Simulation summary

La1 Pd1 (Cmcm) by PBEsol + Boltzmann transport (remark: the same calculation in r2SCAN missed its lab check) -> electron-phonon resistivity at 373 K along [100] 26.8 uOhm cm, phonon-limited electrical resistivity along b at 373 K 33.5 uOhm cm, c-axis phonon-limited resistivity at 373 K 20.1 uOhm cm, direction-averaged phonon-limited resistivity at 373 K 25.7 uOhm cm
L10 PtCd by r²SCAN + Boltzmann transport (remark: this method missed its lab check) -> electron-phonon resistivity at 373 K along [100] 5.67 uOhm cm, c-axis phonon-limited resistivity at 373 K 3.39 uOhm cm, direction-averaged phonon-limited resistivity at 373 K 4.63 uOhm cm
Al8 Mo3 (C2/m) by r²SCAN with spin–orbit coupling + Boltzmann transport (remark: the same calculation in r2SCAN missed its lab check; it has a gap in HSE06, so may be no metal) -> phonon-limited electrical resistivity along the a axis at 373 K, ρxx 213 uOhm cm, electron–phonon-limited resistivity ρyy(373 K) along b 446 uOhm cm, phonon-limited resistivity at 373 K, zz component 209 uOhm cm, phonon-limited resistivity at 373 K, xz component -51.4 uOhm cm, direction-averaged phonon-limited resistivity at 373 K 244 uOhm cm
L10 PtZn by r²SCAN with spin–orbit coupling + Boltzmann transport (remark: the same calculation in r2SCAN missed its lab check) -> electron-phonon resistivity at 373 K along [100] 5.15 uOhm cm, c-axis phonon-limited resistivity at 373 K 3.63 uOhm cm, direction-averaged phonon-limited resistivity at 373 K 4.52 uOhm cm
Ca1 Pt5 (P6/mmm) by PBEsol + Boltzmann transport (remark: the same calculation in r2SCAN missed its lab check) -> electron-phonon resistivity at 373 K along [100] 25.0 uOhm cm, c-axis phonon-limited resistivity at 373 K 16.0 uOhm cm, direction-averaged phonon-limited resistivity at 373 K 21.0 uOhm cm
YCo2B2 (I4/mmm) by RPBE + Boltzmann transport (remark: the same calculation in r2SCAN missed its lab check) -> electron-phonon resistivity at 373 K along [100] 20.8 uOhm cm, c-axis phonon-limited resistivity at 373 K 13.0 uOhm cm, direction-averaged phonon-limited resistivity at 373 K 17.3 uOhm cm
ditantalum silicide (I4/mcm) by r²SCAN with spin–orbit coupling + Boltzmann transport (remark: the same calculation in r2SCAN missed its lab check) -> electron-phonon resistivity at 373 K along [100] 59.0 uOhm cm, c-axis phonon-limited resistivity at 373 K 37.8 uOhm cm, direction-averaged phonon-limited resistivity at 373 K 49.7 uOhm cm
hexagonal close-packed rhenium by PBEsol + Boltzmann transport (remark: the lattice has imaginary phonons at 295 K in one or more functionals) -> electron-phonon resistivity at 373 K along [100] 18.0 uOhm cm, c-axis phonon-limited resistivity at 373 K 12.6 uOhm cm, direction-averaged phonon-limited resistivity at 373 K 15.8 uOhm cm
ZrNi2Si2 (I4/mmm) by PBEsol + Boltzmann transport (remark: the same calculation in r2SCAN missed its lab check) -> electron-phonon resistivity at 373 K along [100] 19.9 uOhm cm, c-axis phonon-limited resistivity at 373 K 11.1 uOhm cm, direction-averaged phonon-limited resistivity at 373 K 15.8 uOhm cm
PdBi (P63/mmc) by r²SCAN with spin–orbit coupling + Boltzmann transport (remark: the same calculation in r2SCAN missed its lab check) -> electron-phonon resistivity at 373 K along [100] 17.0 uOhm cm, c-axis phonon-limited resistivity at 373 K 21.8 uOhm cm, direction-averaged phonon-limited resistivity at 373 K 18.4 uOhm cm
vanadium aluminium carbide MAX phase by PBEsol + Boltzmann transport (remark: the same calculation in r2SCAN missed its lab check) -> electron-phonon resistivity at 373 K along [100] 16.5 uOhm cm, c-axis phonon-limited resistivity at 373 K 64.7 uOhm cm, direction-averaged phonon-limited resistivity at 373 K 22.0 uOhm cm
Cu2 Si2 Sr1 (I4/mmm) by PBEsol + Boltzmann transport (remark: the same calculation in r2SCAN missed its lab check) -> electron-phonon resistivity at 373 K along [100] 14.5 uOhm cm, c-axis phonon-limited resistivity at 373 K 9.45 uOhm cm, direction-averaged phonon-limited resistivity at 373 K 12.3 uOhm cm
Al3 Ru2 (I4/mmm) by r²SCAN + Boltzmann transport (remark: this method missed its lab check) -> electron-phonon resistivity at 373 K along [100] 8.23 uOhm cm, c-axis phonon-limited resistivity at 373 K 27.7 uOhm cm, direction-averaged phonon-limited resistivity at 373 K 10.8 uOhm cm
Be2 Ta3 (P4/mbm) by r²SCAN with spin–orbit coupling + Boltzmann transport (remark: the same calculation in r2SCAN missed its lab check; the phonons aren't converged; the mean free path is too short for Boltzmann transport to be reliable) -> electron-phonon resistivity at 373 K along [100] 56.1 uOhm cm, c-axis phonon-limited resistivity at 373 K 29.5 uOhm cm, direction-averaged phonon-limited resistivity at 373 K 43.2 uOhm cm
CaPd2P2 (I4/mmm) by RPBE + Boltzmann transport (remark: the same calculation in r2SCAN missed its lab check) -> electron-phonon resistivity at 373 K along [100] 42.9 uOhm cm, c-axis phonon-limited resistivity at 373 K 16.3 uOhm cm, direction-averaged phonon-limited resistivity at 373 K 27.8 uOhm cm
TiPt8 (I4/mmm) by PBEsol + Boltzmann transport (remark: the same calculation in r2SCAN missed its lab check) -> electron-phonon resistivity at 373 K along [100] 14.2 uOhm cm, c-axis phonon-limited resistivity at 373 K 12.6 uOhm cm, direction-averaged phonon-limited resistivity at 373 K 13.6 uOhm cm
Ir1 Zr1 (Cmcm) by r²SCAN + Boltzmann transport (remark: this method missed its lab check) -> electron-phonon resistivity at 373 K along [100] 9.39 uOhm cm, phonon-limited electrical resistivity along b at 373 K 54.2 uOhm cm, c-axis phonon-limited resistivity at 373 K 18.6 uOhm cm, direction-averaged phonon-limited resistivity at 373 K 16.8 uOhm cm
Mg2 Ni3 P1 (R3̄m) by PBEsol + Boltzmann transport (remark: the same calculation in r2SCAN missed its lab check) -> electron-phonon resistivity at 373 K along [100] 32.2 uOhm cm, c-axis phonon-limited resistivity at 373 K 11.5 uOhm cm, direction-averaged phonon-limited resistivity at 373 K 20.1 uOhm cm
nickel monosilicide (Pmmn), with lattice parameters ordered a < b by r²SCAN + Boltzmann transport (remark: this method missed its lab check) -> electron-phonon resistivity at 373 K along [100] 15.0 uOhm cm, phonon-limited electrical resistivity along b at 373 K 14.4 uOhm cm, c-axis phonon-limited resistivity at 373 K 9.00 uOhm cm, direction-averaged phonon-limited resistivity at 373 K 12.1 uOhm cm
tetragonal pentamolybdenum trisilicide (I4/mcm) by RPBE + Boltzmann transport (remark: the same calculation in r2SCAN missed its lab check; the mean free path is too short for Boltzmann transport to be reliable) -> electron-phonon resistivity at 373 K along [100] 58.4 uOhm cm, c-axis phonon-limited resistivity at 373 K 69.8 uOhm cm, direction-averaged phonon-limited resistivity at 373 K 61.8 uOhm cm
Cu1 Ni1 Sb2 (P3̄m1) by r²SCAN with spin–orbit coupling + Boltzmann transport (remark: the same calculation in r2SCAN missed its lab check) -> electron-phonon resistivity at 373 K along [100] 10.3 uOhm cm, c-axis phonon-limited resistivity at 373 K 17.8 uOhm cm, direction-averaged phonon-limited resistivity at 373 K 12.0 uOhm cm
Pd5ZnP (P4/mmm) by r²SCAN with spin–orbit coupling + Boltzmann transport (remark: the same calculation in r2SCAN missed its lab check) -> electron-phonon resistivity at 373 K along [100] 17.2 uOhm cm, c-axis phonon-limited resistivity at 373 K 14.0 uOhm cm, direction-averaged phonon-limited resistivity at 373 K 16.0 uOhm cm
LiBi (P4/mmm) by r²SCAN with spin–orbit coupling + Boltzmann transport (remark: the same calculation in r2SCAN missed its lab check) -> electron-phonon resistivity at 373 K along [100] 19.2 uOhm cm, c-axis phonon-limited resistivity at 373 K 51.3 uOhm cm, direction-averaged phonon-limited resistivity at 373 K 24.2 uOhm cm
B19 MoRh by r²SCAN with spin–orbit coupling + Boltzmann transport (remark: the same calculation in r2SCAN missed its lab check; the phonons aren't converged; the lattice has imaginary phonons at 295 K in one or more functionals) -> electron-phonon resistivity at 373 K along [100] 19.4 uOhm cm, phonon-limited electrical resistivity along b at 373 K 15.4 uOhm cm, c-axis phonon-limited resistivity at 373 K 17.1 uOhm cm, direction-averaged phonon-limited resistivity at 373 K 17.1 uOhm cm